DFT results

MS-B86bl gives Ru5Mn3 (space group I4/mmm, #139) (remark: not the ground state; doubtful: it includes the strain energy of another functional's geometry) a ΔH_f of 0.09 eV atom⁻¹.